r²SCAN molecular dynamics predicts that one impact of a neutral 25 eV Ar atom on chlorinated monoclinic HfO2(-111), with 2.3 terminal Cl and 6.9 bridging Cl per nm² (incident along the normal, aimed at a point 0.1 Å from the highest Hf atom, on a line that passes 0.10 Å from Hf at the top and 1.27 Å from O 1.5 Å below the top, slab at 0 K, depths below the host's highest atom, negative above it) (remark: one trajectory, not a mean) has a distance from the projectile to its nearest atom (at 36.7 fs) of 1.66 Å, a distance from the projectile to its nearest atom (at 48.8 fs) of 2.46 Å, a distance from the projectile to its nearest atom (at 58.9 fs) of 2.82 Å, a distance from the projectile to its nearest atom (at 68.7 fs) of 3.15 Å, a distance from the projectile to its nearest atom (at 88.2 fs) of 3.71 Å and a distance from the projectile to its nearest atom (at 98 fs) of 4.06 Å.